Ba$_{2}$WS$_{5}$ in I4mm, no. 107 | r2SCAN+rVV10 shifted to the HSE06 gap | refractive index perpendicular to the c axis at 589 nm 3.24 | refractive index along the c axis at 589 nm 2.81
Tl$_{2}$Ag$_{2}$HfSe$_{4}$ in C2/m, no. 12 | r2SCAN+rVV10 shifted to the HSE06 gap | real part of the refractive index for E ∥ b at 589 nm 3.59 | refractive index n for 589 nm light polarised almost normal to the a–b plane 3.66 | refractive index at 589 nm in a direction 3° from the a axis 4.38
SnP$_{4}$O$_{12}$ in C2/c, no. 15 | r2SCAN shifted to the HSE06 gap | refractive index at 589 nm in a direction 19° from the a axis 1.60 | real part of the refractive index for E ∥ b at 589 nm 1.60 | 589 nm refractive index for polarization 12° off the c-axis 1.62
ZnMoN$_{2}$ in P6$_{3}$mc, no. 186 | r2SCAN shifted to the HSE06 gap | refractive index perpendicular to the c axis at 589 nm 4.26 | refractive index along the c axis at 589 nm 3.58
Zn$_{2}$AlCr$_{3}$S$_{8}$ in R$\bar{3}$m, no. 166 | r2SCAN shifted to the HSE06 gap | refractive index perpendicular to the c axis at 589 nm 2.92 | refractive index along the c axis at 589 nm 2.91
Cu$_{2}$MnSnTe$_{3}$S in Cm, no. 8 | r2SCAN+rVV10 shifted to the HSE06 gap | 589 nm refractive index for polarization 25° off the c-axis 3.05 | real part of the refractive index at 589 nm with the electric field 36° off the b axis 3.27 | real part of the refractive index at 589 nm with the electric field 55° off the b axis 3.38
Bi2GeO5 in C2/c | r2SCAN shifted to the HSE06 gap | refractive index at 589 nm nearly normal to the bc plane 2.21 | real part of the refractive index for E ∥ b at 589 nm 2.21 | 589 nm refractive index for polarization 7° off the c-axis 2.25
YPaV$_{2}$O$_{8}$ in I$\bar{4}$m2, no. 119 | r2SCAN shifted to the HSE06 gap | refractive index perpendicular to the c axis at 589 nm 2.88 | refractive index along the c axis at 589 nm 2.85
Na$_{2}$(NH$_{3}$)$_{8}$P$_{3}$H$_{3}$ in P2$_{1}$/m, no. 11 | r2SCAN+rVV10 shifted to the HSE06 gap | 589 nm refractive index for polarization 18° off the c-axis 1.71 | refractive index at 589 nm in a direction 23° from the a axis 1.77 | real part of the refractive index for E ∥ b at 589 nm 1.93
Ca2PoF2 in I4/mmm | r2SCAN shifted to the HSE06 gap+SOC | refractive index perpendicular to the c axis at 589 nm 2.82 | refractive index along the c axis at 589 nm 2.26
BaCaZnS$_{3}$ in Cmcm, no. 63 | r2SCAN shifted to the HSE06 gap | refractive index at 589 nm for light polarized along a 2.30 | real part of the refractive index for E ∥ b at 589 nm 2.28 | refractive index along the c axis at 589 nm 2.27
Na$_{3}$AcBi$_{2}$S$_{6}$ in C2/m, no. 12 | r2SCAN+rVV10 shifted to the HSE06 gap | RI (λ = 589 nm, ⊥ ab plane) 2.72 | real part of the refractive index for E ∥ b at 589 nm 2.91 | refractive index at 589 nm for light polarized along a 2.92